When a fluorine dopant on an oxygen site neighboring a sulfur dopant on an oxygen site (F_O–S_O) in alpha-quartz SiO2 (charge 0, spin 1/2, about C1 symmetry, nucleus: O with 2 Si at 1.62 to 1.64 Å, 1.64 Å from the atom with the most spin) is calculated with HSE06 hybrid DFT (remark: this charge is never the stable one), the isotropic hyperfine parameter a for ¹⁷O is -35.5 MHz, the ¹⁷O dipolar hyperfine coupling T (A∥ = a_iso + 2T) is -10.6 MHz, the quadrupolar coupling constant χ of oxygen-17 is -4.70 MHz, the quadrupole asymmetry parameter is 0.47, the ∫(ρ↑ − ρ↓) dV over the atom's Voronoi cell is 0.063 electrons and the l = 0 projected spin population in the atom's PAW sphere is 0.004 electrons.